Formula  Symmetry  Case  Theory  Result
H1 Li2 Mg1 P1  #127  -  r2SCAN+rVV10  magnetic moment 0.0 Bohr magnetons per atom
H6 Ru1 Y2  #225  -  DFT (PBEsol)  formation energy per atom -0.6 eV per atom
K7 P1 Sr2  #164  -  r2SCAN meta-GGA  width of the transparency window above the lowest plasmon 0.06 eV; width of the photon-energy interval showing hyperbolic behaviour 0.00 eV; C*$_{ab}$ 43; CIELAB L* 74; CIELAB a* 18; yellowness (b*) 39
Ca1 Fe1 O3  #167  -  r2SCAN+U  calculated density 4.46 g/cm³; energy above the lowest-energy combination of other phases 9 meV atom⁻¹; DOS at the Fermi level 0.11 per eV per atom
Pd1 Sb1 Sr1  #194  -  phonons alone in r2SCAN, at 300 K  electron MFP at 300 K from r²SCAN 5.7 nm
As2 Cs2 Ga1 Li1  #25  -  r2SCAN meta-GGA  formation energy per atom -0.6 eV per atom
Ir1 Li1 S2  #164  -  r2SCAN meta-GGA  volume 16 Å^3/atom
Ac1 O4 P1  #180  temperature: 300  r2SCAN meta-GGA  r2SCAN BTE 4ph share of heat-carrying phonon scattering at T = 300 K 12 %; phonon MFP at 50% of cumulative κ$_L$ at 300 K from the Boltzmann transport equation with r2SCAN 34.0 nm
Cl1 O6 Ta1 Te2  #2  -  r2SCAN+rVV10  magnetic moment 0.0 Bohr magnetons per atom
Ba3 K2 P3 Rb1  #38  -  HSE06 hybrid DFT  computed E$_g$ 1.3 eV
ordered Rb$_{0.5}$K$_{0.5}$Sn$_2$  #216  compare: mixture  DFT-LDA  computed E$_g$ (LDA) 0.00 eV
B6 Rb1  #221  -  PBEsol, at 300 K with vibrations  vibrationally corrected PBEsol equilibrium volume at 300 K 11.07 Å^3/atom